Computed values

We ran r²SCAN on Al₂As₃Ga (space group C222₁) and found that its volumetric mass density is 4.221 g/cm³, its mean nearest-neighbour distance is 2.456 Å, its a is 5.674 Å, its unit-cell parameter b is 17.03 Å, its length of lattice vector c is 5.676 Å and its average As-site bond length (4 nearest neighbors) is 2.457 Å.
When Al₃AsInSb₃ (space group R3m) (on the lattice of GaAl3AsSb3) is calculated with GW (G0W0@r²SCAN), the calculated bandgap is 0.68 eV.
When Cd₅Mg₂Te₇ (space group Imm2) is calculated with GGA-PBEsol, the a is 4.590 Å, the unit-cell parameter b is 32.04 Å, the length of lattice vector c is 6.459 Å, the volumetric mass density is 5.257 g/cm³, the mean nearest-neighbour distance is 2.796 Å and the average bond length from Mg to its 4 closest atoms is 2.787 Å.
When Be₃Hg₂Se₆Zn (space group P3m1) is calculated with HSE, the V/N is 21.9 Å^3/atom.
We ran GGA-PBEsol on In2GaP3 (space group R3) and found that its formation energy from the elements is -0.25 eV per atom.
When AlAs₂Ga (space group R3m) is calculated with HSE, the calculated bandgap is 1.81 eV.
We ran r²SCAN+D3(BJ) on HfSn2S4Se2 (space group Cm) (-1.2% biaxial strain in the (001) plane) and found that its lowest optical phonon frequency at Γ (imaginary shown as negative) is 43.08 cm-1.
When Ag₂Ga₄HgSm₂Zn (space group C222) is calculated with PBEsol+SOC, the magnetization M is 1.15 μB per atom.
When GaSiTa₄ (space group I422) (on the lattice of Zr4GaSi) is calculated with HSE, the calculated bandgap is 0.00 eV.
We ran HSE on zincblende BeS (+2% biaxial strain in the (110) plane, other dimensions held) and found that its calculated direct band gap is 6.500 eV, its energy difference ΔE with respect to the unstrained lattice is 8.575 meV per atom and its average in-plane stress (σxx + σyy)/2 (tensile > 0) is 4.616 GPa.
When Al₃Hf₂Pd (space group R3̄m) is calculated with OFR2, the formation energy from the elements is -0.65 eV per atom.
When Al₄NiPdRu₄ (space group Amm2) (-0.5% uniaxial strain along [001]) is calculated with HSE, the calculated bandgap is 0.00 eV.